DFT results

HSE06 on r2SCAN geometries run on a-InGaZnO4 cooled at a rate of 3 × 10¹² K/s, O atom (bonded to 2 In and 2 Zn; 3.31 Å from the defect) at interstitial H (charge -1; as H on metal; nearest metals Ga at 1.6 Å, In at 2.1 Å, Zn at 2.6 Å, Zn at 3.2 Å and Zn at 3.3 Å) (remark: such values missed their lab check; a learned potential made the glass; usually not the lowest form at this charge; includes a lasting rearrangement of the glass) finished: electric quadrupole coupling constant C_Q of the O-17 nucleus = 3.23 MHz